First-principles data

Ti5Te (Cmmm) | HSE06 | heat of formation -0.2 eV per atom
Ta2Nb7 (C2/m), +2% biaxial strain in the (100) plane, other dimensions held | PBEsol | electronic density of states near the Fermi level (within about 0.2 eV) 1.500 states/eV per atom | energy difference ΔE with respect to the unstrained lattice 16.63 meV/atom | mean in-plane stress (negative in compression) 7.190 GPa